Simulation summary

- C20H10Cl2N2 in C2/c: r2SCAN+rVV10 shifted to the HSE06 gap computed onset above band gap 0.05 eV, onset of direct absorption at 10 per μm 2.88 eV, direct absorption at 589 nm 0.00 per μm, efficiency of an ideal solar cell 0.5 μm thick by direct absorption 12.1 %